First-principles data

## In3Al2BN6 (P31m)
DFT-PBE results
a: 5.624 angstrom
unit-cell edge length c: 5.389 angstrom
ρ: 5.548 g/cm3
mean nearest-neighbor separation: 1.830 angstrom
minimum first-shell distance around Al: 1.849 angstrom
largest Al–ligand distance in the first coordination shell: 2.056 angstrom

## Al2ZnSrAs (No. 156)
MACE-MPA-0 (machine-learned potential) results
elastic constant C44: 5.74 GPa
polycrystalline Poisson's ratio ν (Hill average): 0.399
longitudinal sound speed in the polycrystalline material: 3.609 km/s
speed of sound (shear waves, polycrystal): 1.480 km/s
Debye temperature ΘD from the average sound velocity: 174.0 K

## AlInO3 (No. 160), -0.8% uniaxial strain along [0001]
DFT-PBE results
energy difference ΔE with respect to the unstrained lattice: 0.582 meV atom⁻¹
applied uniaxial stress (σ > 0 for tension): -1.872 GPa

## La2PbZrO6 (R-3)
PBE+U results
reciprocal of the direction-averaged inverse hole effective mass: 0.939 m_e
G_Hill: 43.16 GPa
modulus of elasticity (Hill average): 111.2 GPa
elastic constant C11: 187.3 GPa
elastic constant C12: 94.49 GPa

## HfSSe, nanosheet
DFT-r2SCAN results
ionisation energy: 5.94 eV

## Co10Mn4CrGe5 (No. 166)
DFT-PBE results
V/N: 11.8 Å³ per atom

## Sr3ZnFe2O6 (P4/mmm)
DFT-PBE results
ρ: 5.333 g/cm3
mean nearest-neighbor separation: 2.150 angstrom
a: 3.981 angstrom
unit-cell edge length c: 10.53 angstrom
average of the 4 shortest interatomic distances from the Zn site: 1.991 angstrom

## SnNa2Br3I3 (No. 42)
DFT (LDA) results
remark: doubtful: it relaxed to a cell whose proportions differ from the given one's by over 8%
V/N: 36.7 Å³ per atom